Relaxed structures from a DFT study of these cases:
- MoO2Cl2 adsorbed on a full inhibitor layer of butanoic acid (bound by nPrCOOH → C4H7O2* + ½ H2; 5.6 per nm²) on bare TiN(100)
- the reaction [C4H7O2]* + MoO2Cl2 → Cl* + [C4H7O2]MoO2Cl* at a full inhibitor layer of butanoic acid (bound by nPrCOOH → C4H7O2* + ½ H2; 5.6 per nm²) on bare TiN(100)
- the reaction MoO2Cl2 → MoO2Cl* + Cl* at a full inhibitor layer of butanoic acid (bound by nPrCOOH → C4H7O2* + ½ H2; 5.6 per nm²) on bare TiN(100)
- MoO2Cl2 adsorbed on a full inhibitor layer of butanoic acid (bound by nPrCOOH → C4H7O2* + ½ H2; 5.6 per nm²), less one molecule per cell, on bare TiN(100)
- the reaction MoO2Cl2 → MoO2Cl2* (between the inhibitors) at a full inhibitor layer of butanoic acid (bound by nPrCOOH → C4H7O2* + ½ H2; 5.6 per nm²), less one molecule per cell, on bare TiN(100)
- the reaction [C4H7O2]* + MoO2Cl2 → Cl* + [C4H7O2]MoO2Cl* at a full inhibitor layer of butanoic acid (bound by nPrCOOH → C4H7O2* + ½ H2; 5.6 per nm²), less one molecule per cell, on bare TiN(100)

They can include metastable forms and reference structures, such as a clean host or a free molecule. Learned potentials proposed many of the starting structures, and made any amorphous part.

A slab (C36H63N80O18Ti80), relaxed in r2SCAN+rVV10 with the first 80 atoms held:
277
Lattice="13.3585 0 0 0 13.3585 0 0 0 27.5" pbc="T T F"
N 0 0 6
N 6.679 0 6
Ti 4.676 0.668 6
Ti 11.355 0.668 6
N 2.672 1.336 6
N 9.351 1.336 6
Ti 0.668 2.004 6
Ti 7.347 2.004 6
N 5.343 2.672 6
N 12.023 2.672 6
Ti 3.34 3.34 6
Ti 10.019 3.34 6
N 1.336 4.008 6
N 8.015 4.008 6
Ti 6.011 4.676 6
Ti 12.691 4.676 6
N 4.008 5.343 6
N 10.687 5.343 6
Ti 2.004 6.011 6
Ti 8.683 6.011 6
N 0 6.679 6
N 6.679 6.679 6
Ti 4.676 7.347 6
Ti 11.355 7.347 6
N 2.672 8.015 6
N 9.351 8.015 6
Ti 0.668 8.683 6
Ti 7.347 8.683 6
N 5.343 9.351 6
N 12.023 9.351 6
Ti 3.34 10.019 6
Ti 10.019 10.019 6
N 1.336 10.687 6
N 8.015 10.687 6
Ti 6.011 11.355 6
Ti 12.691 11.355 6
N 4.008 12.023 6
N 10.687 12.023 6
Ti 2.004 12.691 6
Ti 8.683 12.691 6
Ti 0 0 8.112
Ti 6.679 0 8.112
N 4.676 0.668 8.112
N 11.355 0.668 8.112
Ti 2.672 1.336 8.112
Ti 9.351 1.336 8.112
N 0.668 2.004 8.112
N 7.347 2.004 8.112
Ti 5.343 2.672 8.112
Ti 12.023 2.672 8.112
N 3.34 3.34 8.112
N 10.019 3.34 8.112
Ti 1.336 4.008 8.112
Ti 8.015 4.008 8.112
N 6.011 4.676 8.112
N 12.691 4.676 8.112
Ti 4.008 5.343 8.112
Ti 10.687 5.343 8.112
N 2.004 6.011 8.112
N 8.683 6.011 8.112
Ti 0 6.679 8.112
Ti 6.679 6.679 8.112
N 4.676 7.347 8.112
N 11.355 7.347 8.112
Ti 2.672 8.015 8.112
Ti 9.351 8.015 8.112
N 0.668 8.683 8.112
N 7.347 8.683 8.112
Ti 5.343 9.351 8.112
Ti 12.023 9.351 8.112
N 3.34 10.019 8.112
N 10.019 10.019 8.112
Ti 1.336 10.687 8.112
Ti 8.015 10.687 8.112
N 6.011 11.355 8.112
N 12.691 11.355 8.112
Ti 4.008 12.023 8.112
Ti 10.687 12.023 8.112
N 2.004 12.691 8.112
N 8.683 12.691 8.112
Ti 4.686 0.684 10.219
Ti 11.363 0.674 10.235
Ti 0.671 2.005 10.24
Ti 7.343 1.997 10.224
Ti 3.334 3.334 10.226
Ti 10.019 3.339 10.219
Ti 6.008 4.671 10.239
Ti 12.7 4.686 10.228
Ti 2.009 6.024 10.233
Ti 8.683 6.007 10.229
Ti 4.684 7.339 10.228
Ti 11.348 7.347 10.224
Ti 0.661 8.667 10.218
Ti 7.341 8.679 10.227
N 5.346 9.347 10.247
Ti 3.351 9.992 10.2
Ti 10.014 10.016 10.233
N 1.334 10.691 10.228
Ti 6.031 11.347 10.213
Ti 12.667 11.361 10.216
N 4.004 12.024 10.227
Ti 1.982 12.725 10.225
Ti 8.695 12.695 10.226
N 13.352 0.005 10.263
N 2.673 1.34 10.261
N 9.352 1.337 10.262
N 5.343 2.675 10.257
N 12.028 2.677 10.256
N 1.338 4.013 10.261
N 8.011 4.004 10.256
N 4.008 5.341 10.261
N 10.689 5.342 10.259
N -0.001 6.681 10.259
N 6.682 6.674 10.266
N 2.675 8.013 10.254
N 9.346 8.014 10.259
N 12.018 9.351 10.252
N 8.021 10.685 10.252
N 10.684 12.025 10.257
N 6.684 13.353 10.258
N 10.019 3.34 12.25
Ti 1.335 10.694 12.199
Ti 3.997 12.024 12.197
N 4.689 0.627 12.29
N 11.344 0.7 12.314
N 7.32 1.98 12.285
N 3.34 3.336 12.257
N 12.721 4.699 12.288
N 8.697 5.978 12.297
N 1.994 6.053 12.304
N 4.688 7.329 12.312
N 11.333 7.338 12.288
N 0.694 8.709 12.295
N 7.331 8.704 12.298
Ti 5.33 9.353 12.35
N 3.322 10.052 12.278
N 5.978 11.343 12.286
N 12.704 11.33 12.286
N 8.704 12.704 12.295
Ti 13.356 0 12.388
Ti 2.668 1.332 12.379
Ti 9.351 1.354 12.377
N 0.675 2.007 12.371
Ti 5.337 2.655 12.37
Ti 12.031 2.674 12.362
Ti 1.342 4.023 12.373
Ti 8.007 4.002 12.364
N 6.008 4.669 12.364
Ti 4.01 5.342 12.372
Ti 10.691 5.327 12.371
Ti 0.008 6.716 12.376
Ti 6.685 6.678 12.386
Ti 2.688 8.034 12.37
Ti 9.346 8.018 12.374
Ti 12.018 9.352 12.36
N 10.018 10.016 12.353
Ti 8.007 10.679 12.357
Ti 10.691 12.028 12.371
N 2.005 12.682 12.369
Ti 6.682 13.324 12.373
O 3.081 1.388 14.412
O 9.112 1.67 14.409
O 5.074 2.427 14.39
O 11.931 3.014 14.365
O 8.101 3.676 14.375
O 1.635 4.221 14.392
O 10.92 5.02 14.401
O 3.658 5.199 14.383
O 7.07 6.807 14.41
O 13.151 7.041 14.42
O 9.081 7.809 14.374
O 2.968 8.29 14.42
O 12.169 9.066 14.374
O 4.983 9.29 14.371
O 7.892 10.981 14.357
O 10.991 12.168 14.384
O 6.868 12.98 14.434
O 13.042 13.093 14.419
C 11.587 4.085 14.939
C 4.16 1.757 14.957
C 8.46 2.61 14.954
C 2.626 4.766 14.964
C 8.145 7.182 14.956
C 12.597 8.035 14.974
C 3.955 8.865 14.97
C 7.514 12.021 14.96
C 12.032 12.58 14.978
H 5.295 0.643 16.28
H 12.794 5.098 16.273
H 9.246 6.114 16.343
H 9.48 10.695 16.327
C 4.439 1.325 16.373
H 7.343 1.578 16.372
C 8.034 2.427 16.387
H 0.22 2.793 16.39
C 12.06 4.287 16.353
C 8.402 6.816 16.394
C 7.918 12.147 16.408
H 8.582 13.019 16.438
C 2.536 4.929 16.458
H 6.824 5.388 16.503
C 12.494 8.051 16.475
C 3.885 9.097 16.46
C 12.026 12.43 16.477
H 2.922 13.178 16.478
H 1.778 5.709 16.621
H 4.293 6.135 16.595
H 3.013 9.736 16.644
H 7.467 3.306 16.698
H 1.27 8.061 16.67
H 6.007 9.137 16.716
H 0.548 9.655 16.695
H 5.273 10.717 16.652
H 11.737 11.395 16.69
H 12.342 7.035 16.841
H 11.633 8.662 16.759
H 11.19 13.04 16.84
H 0.274 0.434 16.857
H 9.801 1.344 16.938
H 4.817 2.189 16.929
H 12.023 2.215 16.923
H 2.107 4.011 16.873
H 8.788 7.703 16.906
H 3.644 8.141 16.937
H 7.966 10.062 16.917
H 0.747 12.116 16.913
C 12.705 3.067 16.989
H 11.235 4.687 16.952
C 8.63 10.928 16.974
H 7.037 12.42 17.001
C 3.301 0.634 17.101
H 4.55 4.481 17.051
C 3.837 5.307 17.141
C 7.234 6.185 17.127
C 0.424 8.631 17.063
C 5.14 9.709 17.058
H 2.462 1.326 17.224
H 6.43 6.919 17.243
C 13.306 12.809 17.197
C 9.174 2.137 17.356
H 9.816 3.019 17.436
H 4.596 12.769 18.335
C 13.088 3.323 18.44
H 8.471 4.931 18.388
C 9.086 11.149 18.41
C 3.76 0.105 18.453
H 0.375 4.201 18.531
C 7.653 5.65 18.49
H 9.767 12.001 18.484
C 3.625 5.67 18.603
C 0.428 8.614 18.584
C 5.091 9.744 18.578
H 8.034 0.852 18.677
C 8.662 1.745 18.734
H 2.926 6.507 18.701
C 13.108 12.8 18.706
H 9.608 10.273 18.801
H 0.262 2.472 18.87
H 4.219 10.298 18.935
H 12.326 0.149 18.997
H 6.83 5.144 18.997
H 0.347 7.592 18.964
H 5.031 8.732 18.989
H 1.348 9.048 18.983
H 12.946 9.184 18.986
H 5.981 10.22 18.995
H 2.961 12.932 18.974
H 4.1 0.917 19.102
H 12.202 3.505 19.055
H 4.559 5.962 19.086
H 8.006 6.454 19.142
H 8.24 11.353 19.073
H 12.801 11.812 19.061
H 8.058 2.545 19.169
H 3.206 4.831 19.166
H 0.661 13.077 19.238
H 9.482 1.534 19.423

A slab (C36Cl2H63MoN80O20Ti80, net moment 0.7 μB), relaxed in r2SCAN+rVV10 with the first 80 atoms held:
282
Lattice="13.3585 0 0 0 13.3585 0 0 0 30" pbc="T T F"
N 0 0 6
N 6.679 0 6
Ti 4.676 0.668 6
Ti 11.355 0.668 6
N 2.672 1.336 6
N 9.351 1.336 6
Ti 0.668 2.004 6
Ti 7.347 2.004 6
N 5.343 2.672 6
N 12.023 2.672 6
Ti 3.34 3.34 6
Ti 10.019 3.34 6
N 1.336 4.008 6
N 8.015 4.008 6
Ti 6.011 4.676 6
Ti 12.691 4.676 6
N 4.008 5.343 6
N 10.687 5.343 6
Ti 2.004 6.011 6
Ti 8.683 6.011 6
N 0 6.679 6
N 6.679 6.679 6
Ti 4.676 7.347 6
Ti 11.355 7.347 6
N 2.672 8.015 6
N 9.351 8.015 6
Ti 0.668 8.683 6
Ti 7.347 8.683 6
N 5.343 9.351 6
N 12.023 9.351 6
Ti 3.34 10.019 6
Ti 10.019 10.019 6
N 1.336 10.687 6
N 8.015 10.687 6
Ti 6.011 11.355 6
Ti 12.691 11.355 6
N 4.008 12.023 6
N 10.687 12.023 6
Ti 2.004 12.691 6
Ti 8.683 12.691 6
Ti 0 0 8.112
Ti 6.679 0 8.112
N 4.676 0.668 8.112
N 11.355 0.668 8.112
Ti 2.672 1.336 8.112
Ti 9.351 1.336 8.112
N 0.668 2.004 8.112
N 7.347 2.004 8.112
Ti 5.343 2.672 8.112
Ti 12.023 2.672 8.112
N 3.34 3.34 8.112
N 10.019 3.34 8.112
Ti 1.336 4.008 8.112
Ti 8.015 4.008 8.112
N 6.011 4.676 8.112
N 12.691 4.676 8.112
Ti 4.008 5.343 8.112
Ti 10.687 5.343 8.112
N 2.004 6.011 8.112
N 8.683 6.011 8.112
Ti 0 6.679 8.112
Ti 6.679 6.679 8.112
N 4.676 7.347 8.112
N 11.355 7.347 8.112
Ti 2.672 8.015 8.112
Ti 9.351 8.015 8.112
N 0.668 8.683 8.112
N 7.347 8.683 8.112
Ti 5.343 9.351 8.112
Ti 12.023 9.351 8.112
N 3.34 10.019 8.112
N 10.019 10.019 8.112
Ti 1.336 10.687 8.112
Ti 8.015 10.687 8.112
N 6.011 11.355 8.112
N 12.691 11.355 8.112
Ti 4.008 12.023 8.112
Ti 10.687 12.023 8.112
N 2.004 12.691 8.112
N 8.683 12.691 8.112
N -0.001 0.007 10.247
Ti 4.673 0.665 10.229
Ti 0.677 2.011 10.233
Ti 7.346 1.991 10.222
N 5.348 2.67 10.249
Ti 3.344 3.341 10.21
Ti 10.021 3.335 10.215
N 1.339 4.015 10.248
Ti 6.014 4.675 10.227
Ti 12.695 4.682 10.215
Ti 2.004 6.02 10.217
Ti 8.683 6.005 10.222
Ti 4.688 7.343 10.221
Ti 11.346 7.346 10.216
N 2.676 8.014 10.245
Ti 0.664 8.69 10.209
Ti 7.343 8.683 10.229
Ti 3.334 10.018 10.221
Ti 10.016 10.029 10.237
N 1.33 10.689 10.249
Ti 6.004 11.348 10.236
Ti 12.688 11.362 10.241
Ti 1.996 12.689 10.247
Ti 8.69 12.689 10.231
Ti 11.352 0.665 10.251
N 2.674 1.337 10.264
N 9.352 1.333 10.263
N 12.027 2.672 10.254
N 8.014 4.001 10.251
N 4.011 5.344 10.254
N 10.688 5.341 10.254
N 6.684 6.676 10.263
N 13.356 6.685 10.255
N 9.346 8.017 10.256
N 5.34 9.348 10.266
N 12.016 9.353 10.252
N 8.013 10.687 10.256
N 4.002 12.022 10.257
N 10.69 12.025 10.273
N 6.678 13.349 10.263
N 10.024 3.338 12.243
N 3.349 3.35 12.235
Ti 0.025 0.035 12.309
N 4.685 0.643 12.3
N 0.686 2.042 12.317
N 7.324 1.981 12.281
N 12.719 4.702 12.275
N 1.992 6.048 12.279
N 8.699 5.976 12.286
N 4.698 7.316 12.285
N 11.326 7.324 12.268
N 0.676 8.671 12.254
N 7.328 8.702 12.302
N 3.334 10.018 12.264
N 10.008 10.012 12.348
N 5.976 11.335 12.3
N 12.687 11.355 12.328
Ti 3.966 12.023 12.338
N 1.995 12.702 12.329
N 8.7 12.705 12.286
N 11.358 0.692 12.364
Ti 9.355 1.341 12.384
Ti 2.706 1.38 12.388
Ti 5.363 2.668 12.362
Ti 12.019 2.68 12.36
Ti 1.331 4.028 12.355
Ti 8.019 4.001 12.357
N 6.014 4.672 12.353
Ti 4.015 5.33 12.365
Ti 10.692 5.333 12.369
Ti 0.002 6.71 12.38
Ti 6.689 6.668 12.385
Ti 2.683 8.006 12.357
Ti 9.343 8.013 12.371
Ti 5.329 9.343 12.395
Ti 11.998 9.35 12.356
Ti 1.309 10.645 12.406
Ti 8.01 10.685 12.364
Ti 10.706 12.025 12.421
Ti 6.667 13.334 12.382
O 2.99 8.1 14.33
O 12.04 8.979 14.318
O 1.315 10.406 14.315
O 7.831 10.986 14.346
O 3.101 1.63 14.397
O 9.094 1.666 14.402
O 5.164 2.496 14.371
O 11.938 3.044 14.359
O 8.119 3.687 14.358
O 1.606 4.252 14.354
O 10.922 5.042 14.396
O 3.651 5.179 14.372
O 7.08 6.78 14.403
O 13.145 7.032 14.41
O 9.083 7.795 14.361
O 4.968 9.155 14.431
O 6.832 12.996 14.411
O 10.742 12.082 14.469
Cl 0.333 0.524 14.867
C 8.428 2.603 14.934
C 11.597 4.113 14.937
C 2.593 4.79 14.94
C 12.489 7.982 14.944
Cl 3.627 12.055 14.919
C 4.183 1.947 14.963
C 8.14 7.187 14.955
C 3.922 8.685 14.965
C 7.339 11.973 14.96
Mo 1.176 11.764 15.491
C 11.436 12.053 15.513
O 12.531 11.406 15.612
H 4.958 0.65 16.35
H 12.815 5.121 16.274
H 10.628 0.423 16.375
C 4.389 1.588 16.41
C 7.959 2.436 16.35
H 7.01 2.967 16.435
C 12.071 4.318 16.351
C 2.452 5.007 16.418
C 8.36 6.924 16.418
C 12.227 7.943 16.423
C 3.662 8.817 16.44
H 7.778 1.375 16.526
H 0.232 2.82 16.455
H 1.834 5.912 16.505
H 9.252 6.286 16.463
H 2.727 9.381 16.506
C 7.37 11.908 16.464
H 11.447 8.673 16.647
H 7.384 9.783 16.615
H 8.971 10.483 16.566
H 2.39 0.867 16.661
H 7 5.3 16.74
H 4.338 5.969 16.72
H 11.853 6.949 16.675
C 10.917 12.783 16.725
H 1.845 4.196 16.822
H 0.956 7.647 16.837
H 3.409 7.818 16.807
H 6.346 12.055 16.825
H 7.93 12.781 16.816
H 12.02 2.241 16.911
H 5.069 2.314 16.858
H 11.245 4.726 16.941
H 8.66 7.871 16.877
H 4.972 10.437 16.881
C 12.691 3.098 17.009
H 6.292 6.876 16.961
C 7.974 10.618 16.996
H 9.981 12.294 17.011
H 4.348 4.278 17.119
H 0.41 9.291 17.077
O 1.565 11.539 17.119
H 9.922 2.514 17.237
H 9.077 4.054 17.21
C 3.744 5.187 17.193
C 7.195 6.293 17.156
C 0.131 8.246 17.231
C 3.147 1.375 17.259
H 5.618 8.869 17.336
C 4.706 9.472 17.317
C 8.944 2.982 17.381
H 2.719 2.344 17.537
H 12.783 13.356 17.63
C 11.864 12.835 17.914
H 12.168 11.819 18.181
H 3.809 12.924 18.232
C 3.458 0.564 18.509
C 13.012 3.349 18.475
C 8.031 10.591 18.515
H 0.324 4.206 18.595
C 3.462 5.514 18.653
C 7.461 6.225 18.654
H 2.834 6.406 18.739
C 13.302 7.977 18.716
C 4.166 9.658 18.731
H 3.257 10.265 18.714
C 8.447 2.731 18.797
H 10.957 1.2 18.874
H 0.137 2.482 18.931
H 8.398 5.705 18.868
H 13.077 6.923 18.901
H 8.469 9.661 18.883
H 7.033 10.685 18.949
H 8.635 11.415 18.904
H 8.336 1.66 18.985
H 7.473 3.2 18.956
H 12.106 3.565 19.048
C 11.231 0.17 19.112
H 2.572 0.434 19.133
H 4.234 1.043 19.113
H 2.931 4.694 19.145
H 7.539 7.229 19.08
H 12.477 8.569 19.121
H 4.38 5.7 19.212
H 6.665 5.701 19.184
H 3.919 8.694 19.185
H 0.843 8.235 19.28
H 4.889 10.152 19.382
H 10.322 13.013 19.434
H 9.136 3.131 19.544
H 11.915 0.197 19.961
